lone Mo adatom on the In-alloyed W(110) surface, with In in 25% of top-layer sites by transition-state theory on RPBE with r2SCAN+rVV10's prefactor (remark: not checked against measurements; the added element's arrangement is assumed) → jump rate per path along the easiest diffusion direction at 25 °C 2.7e-22 s⁻¹, jump rate per path along the easiest diffusion direction at 100 °C 2.5e-15 s⁻¹, jump rate per path along the easiest diffusion direction at 250 °C 2.2e-07 s⁻¹, jump rate per path along the easiest diffusion direction at 400 °C 0.0054 s⁻¹
Mo-terminated A15 Mo3Al(001) / 7 atomic planes of Ta-terminated rock-salt TaN(111) / Mo-terminated A15 Mo3Al(001) junction, listed from the bottom up, matched at 5:15:5 surface cells, strained by up to 2.1%, each crystal's close-packed rows turned from the last one's by 13° then 13° by LAK + Landauer transport (remark: the same calculation in r2SCAN missed its lab check on sharp joins of pure metals; an idealized interface; a lower structure may exist) → specific resistance (resistance × area) 4.00 fΩ m², electron reflection coefficient R (mean) 70.5 %, Landauer conductance per unit area 0.1761 ×10¹⁵ S/m²
Ir(111), with a quarter layer of O in fcc hollows (2×2), C atom (in C4F5; bonded to 2 F and C, and to Ir of the surface) of reacted hexafluorobutadiene (split into F (on Ir) and C4F5 (on Ir and O)), coverage 0.98 per nm² by r2SCAN ΔSCF on r2SCAN+rVV10 geometries (remark: not checked against measurements; other products may be lower) → work-function-corrected C 1s BE shift (adsorbate-free surface Φ added) relative to C bonded to 2 F and C in gas-phase C4F6 -3.08 eV, initial-state term of ΔE_B(C 1s) relative to C bonded to 2 F and C in gaseous C4F6 (adsorbate-free work function φ added to the surface E_B) -0.15 eV, final-state contribution to the C 1s core-level shift relative to C bonded to 2 F and C in gas-phase C4F6 after adding the work function of the adsorbate-free surface -2.93 eV
a free-standing (010) film of 4 cation layers cut from antipolar orthorhombic (Pbca) HfO2, indexed on a 10.0 × 5.2 × 5.0 Å cell, bare by one-shot HSE06 on r2SCAN+rVV10 orbitals and geometries (remark: not checked against measurements; it may have no barrier to the lower form; only metastable; the k-mesh can miss a band edge) → two-surface average ionization energy (IE) 9.10 eV, mean electron affinity of the two faces 3.76 eV, computed band gap (counting any surface states) 5.34 eV
gas-phase reaction HfCp2Cl2 + HOSiH2OSiH2OH → Hf(OSiH2OSiH2OH)CpCl2 + CpH, second reactant: a molecular model of a pair of neighbouring silanols; surface modeled: silica by PBE0-D3(BJ)//ωB97X-D3(BJ) (remark: not checked against measurements; a proton relay through the neighboring OH wasn't searched, and can be far lower) → activation enthalpy at 298 K relative to the separated reactants on the singlet surface 32.9 kJ/mol
hydroxylated (-111) surface of monoclinic ZrO2, with 4.5 bridging OH groups per nm², reaction O-H* + HfCp(NMe2)3 → O-Hf(C5H5)(NMe2)2* + HNMe2 (HfCp(NMe2)3 = (cyclopentadienyl)tris(dimethylamido)hafnium), 1.33 nm² cell, gas at 10 Pa by transition-state theory on r2SCAN+rVV10 (remark: not checked against measurements; a lower, reacted state exists) → E_A (Arrhenius) for volatile product desorption at 250 °C 1.25 eV, log10(ν_des / s⁻¹) of the gaseous product at 250 °C 17.8, lg(k_des/s⁻¹) for gaseous product desorption, T = 250 °C 5.7
freestanding (111)-oriented Hf0.5Zr0.5O2 thin film 4 cation layers thick, cut from the ferroelectric orthorhombic Pca2_1 phase, polar axis c, Hf and Zr in alternate planes, with 1 × (OH⁻ added on the positive face and H⁺ added on the negative face) per 45 Å² cell by r2SCAN+rVV10 (remark: not checked against measurements; sensitive to the arrangement of H) → vacuum level difference between the polar faces (positive minus negative) 0.47 eV, IE shift vs. bare film (from bulk E_v, avg. of both faces) -0.56 eV
adsorbed [Rh(acac)3] on the (111) surface of rhodium, acac: acetylacetonate by detailed balance with unit sticking on rev-vdW-DF2 (remark: this method missed its lab check on binding energies) → log10 of the rate constant for desorption in s⁻¹ at 200 °C -4.0, log10 of the rate constant for desorption in s⁻¹ at 300 °C 0.6, log10 of the rate constant for desorption in s⁻¹ at 400 °C 3.9
clean Ru(0001), reaction C6H6N* + H2O → aniline + OH* at a full inhibitor layer of aniline (bound by aniline → C6H6N* + ½ H2; 1.9 per nm²), 1.57 nm² cell, gas at 10 Pa by transition-state theory on optB88-vdW//r2SCAN+rVV10 (remark: r2SCAN+rVV10 missed its lab check on layers' densities and losses; the loss may only thin the layer) → lg(r_net / s⁻¹) per site, competing pathways excluded, T = 150 °C -12.2, lg(r_net / s⁻¹) per site, competing pathways excluded, T = 250 °C -8.4, lg(r_net / s⁻¹) per site, competing pathways excluded, T = 350 °C -5.8, lg(r_net / s⁻¹) per site, competing pathways excluded, T = 450 °C -3.9
Mo(C6H6) adsorbed on the Mo(321) surface by rev-vdW-DF2 (remark: this method missed its lab check) → formation energy w.r.t. Mo(s) + CH4(g) + H2(g) 4.28 eV
4H-SiC, native C interstitial paired with H at an interstitial site, 4H polytype, charge 0, Cs symmetry, local vibrational mode: the 4th highest of 7, a bend or wag of H across its bond to C by r²SCAN → ¹²C→¹³C isotope shift of the harmonic frequency for the defect's C atom -3.7 cm-1
third transition state in the aqueous cleavage of the Si-O bond of Si(OSiH3)(OH)2-OSiH3 (a cluster model of SiO2) by HF with H3PO4, 3 further explicit waters, etchant at 1 mol/L, its parts already together, associative path; at this point: Si-O breaks by ωB97M-V/SMD//B3LYP-D4 → Wiberg index of the scissile Si–O bond to the leaving group 0.21, central Si atomic charge (IAO) 1.94 e, IAO charge on the leaving O -0.86 e
Cl⁻ + MoCl2Br2⁺ ion-pair channel of gas-phase MoCl3Br2 under electron impact by CCSD(T)//ωB97X-D3(BJ) (remark: not checked against measurements; some of this molecule's thresholds have a large triples correction) → 0 K thermochemical threshold energy 6.91 eV
free-standing α-Ga2O3(01-12) slab (corundum, R-3c) with 8 cation layers, indexed on a 5.0 × 5.0 × 13.4 Å cell, with 3 H2O taken up on each face per 27 Å² cell by r2SCAN+rVV10 (remark: not checked against measurements; some molecules are loosely bound and turn easily; sensitive to the arrangement of H; the k-mesh can miss a band edge) → electron affinity (EA) based on the bulk conduction band edge, averaged over the top and bottom surfaces 4.81 eV
wurtzite AlN doped with 27.1% Sc on the cation sites, stress-free, one quasi-random Al35Sc13N48 cell, lowest unconstrained path found for polarization reversal in 48 formula units by LDA (remark: not checked against measurements) → ferroelectric switching barrier 72.3 meV per formula unit
unimolecular decomposition HOI⁻ → I⁻ + OH in vacuum by ωB97M-V//ωB97X-D3(BJ) (remark: not checked against measurements) → dissociation energy at 0 K 0.62 eV
wurtzite GaN doped with 4.17% Nd on the cation sites, stress-free, one quasi-random Ga46Nd2N48 cell by LDA (remark: not checked against measurements) → static k value perpendicular to the c-axis at fixed strain 10.24, static dielectric constant along c at fixed strain 11.34
gas-phase ion-pair formation e⁻ + GeH3(iPr) → GeH2(iPr)⁺ + H⁻ + e⁻ by ωB97M-V//ωB97X-D3(BJ) (remark: not checked against measurements) → 0 K thermochemical threshold energy 9.82 eV
reaction AlH(dmap)* → Al(dmap)* + H* on Al-terminated θ-CuAl2(001), dmap: 1-dimethylamino-2-propoxide by optB88-vdW//rev-vdW-DF2 (remark: the same calculation in rev-vdW-DF2 missed its lab check; the saddle has no imaginary mode on a rigid slab; the surface itself rearranges) → energy barrier for the surface reaction from the adsorbed initial state 0.56 eV
the gas-phase reaction TiCl3 → TiCl2 + Cl by a collision-limit estimate on ωB97M(2)//PBE0-D3(BJ) (remark: not checked against measurements) → upper limit of log10 k∞ (k∞ in s⁻¹) at 200 °C -31.0, upper limit of log10 k∞ (k∞ in s⁻¹) at 300 °C -22.6, upper limit of log10 k∞ (k∞ in s⁻¹) at 400 °C -16.8
gas-phase reaction between WOCl4 and SiH4 yielding the addition product WH(SiH3O)Cl4 by transition-state theory with Eckart tunneling on CCSD(T)//ωB97X-D3(BJ) (remark: not checked against measurements; may be far slower at low pressure; its basis overbinds saddles with such heavy atoms, so the barrier is probably too low) → log10 of the high-pressure-limit rate constant (cm³ molecule⁻¹ s⁻¹) at 100 °C -28.0, log10 of the high-pressure-limit rate constant (cm³ molecule⁻¹ s⁻¹) at 200 °C -24.9, log10 of the high-pressure-limit rate constant (cm³ molecule⁻¹ s⁻¹) at 300 °C -22.8, log10 of the high-pressure-limit rate constant (cm³ molecule⁻¹ s⁻¹) at 400 °C -21.3
fluorite-type CoSi2 [Fm-3m], Zn on Co's site by RPBE (remark: not checked against measurements) → principal value of the isotropic elastic dipole tensor, P (positive = expansive) 8.5 eV
β-ZrF4(100), reaction Zr* + F* + HCOOH(g) → Zr(HCOO)* + HF(g) at a top Zr atom (originally bonded to 6 F), 1.54 nm² cell by HSE06-D3(BJ)//r2SCAN+rVV10 (remark: not checked against measurements) → reaction energy of the ligand's uptake -0.47 eV
a free-standing (-111) film of 6 cation layers cut from monoclinic (P21/c) HfO2, bare, doped with 1 Be for Hf and 1 O vacancy per 44 Å² cell, dopants in the outermost cation layer by one-shot HSE06 on r2SCAN+rVV10 orbitals and geometries (remark: the same calculation in r2SCAN+rVV10 missed its lab check) → segregation energy from the film's middle (negative if favorable) -2.032 eV per Be